Within r2SCAN, H interstitial near the interface between HfO$_2$ and In-terminated InAs(001) (6.2 Å into the InAs from interface 1, the upper cation-terminated (001) face of InAs against HfO2, bonded to 1 As at charge +1, bonded to 1 In at charge -1) (remark: one site in one model; one charge is only metastable; the same calculation in HSE06 missed its lab check) is found to have an energy of the +1/0 transition level relative to the valence-band edge of InAs of 0.93 eV.